Computed values

* barium hexafluoronickelate(IV) (R-3m, rhombohedral), uniaxial strain ∥ [1-100]: -1%: WC calculated energy gap 1.42 eV
* AlNi4Sb (F-43m), on the lattice of MgNi4Sb: OFR2 calculated energy gap 0.00 eV
* CsKAg$_2$Te$_2$ (P-3m1, trigonal): HSE06 calculated energy gap 1.50 eV
* Sn$_2$Ge$_2$S$_2$TeSe (Pm, monoclinic): DD-r²SCANH calculated energy gap 1.24 eV
* L12 TiCo$_3$, (001) in-plane biaxial strain of -0.75%: rSCAN (remark: doubtful) calculated energy gap 0.00 eV
* HfPt2 (I4/mmm): HSE06 calculated energy gap 0.00 eV
* Rb$_3$TeF (Pm-3m, cubic): DD-r²SCANH+SOC calculated energy gap 3.94 eV
* BaMgZnGa$_2$ (I-4m2, tetragonal), +2% axial strain along [110] at fixed cross-section: HSE06 calculated energy gap 0.00 eV
* LaTeF (P-6m2): HSE06 calculated energy gap 1.40 eV
* TiSnPtS$_6$ (R3, rhombohedral), (0001) in-plane biaxial strain of +1.2%: HSEsol+SOC calculated energy gap 1.16 eV
* BaHBrCl (Pm, monoclinic): HSE06 calculated energy gap 6.30 eV
* Y$_2$AlN$_3$ (Immm, orthorhombic): r²SCAN+D3(BJ)-ATM calculated energy gap 1.05 eV